| Crystal | Space group | Case | Method | Remark | Result |
|---|---|---|---|---|---|
| CdZnAs4 | F222 | - | DFT (r2SCAN) | - | bulk modulus B0 49 GPa |
| Zn2AsH | P4/mmm | - | DFT (PBEsol) | without LO-TO splitting | highest phonon wavenumber at q = 0 (without LO–TO splitting) 620 cm^-1 |
| FeNi2TeO6 | R3 | -2% biaxial strain in the (0001) plane | PET-OMat-S (machine-learned potential) | not the ground state | E(ε) − E(0) 8.647 meV atom⁻¹; average in-plane stress (tensile positive) -6.349 GPa |
| PbZr3O4F6 | Fm-3m | +1.5% biaxial strain in the (001) plane | DFT (PBEsol) | - | cell volume per atom 11.7 Å3/atom |